Calculated properties

Compound & Case & Method & Remark & Bond distance R(Co–H) [Å] & Minimum Co–Co bond length [Å] & max. Co-Co bond distance [Å] \\
\hline
clean Co(0001) surface & surface Co atom (bonded to H and 9 Co; level with the adsorbate-free surface's top heavy atom; one of 4 alike) beside the adsorbed product of the step SiH3* → SiH2* + H* (earlier: SiH4 dissociates at its bond to H), coverage 1.19 per nm² & r²SCAN+rVV10 & the product may have lower forms & 1.78 & 2.41 & 2.48 \\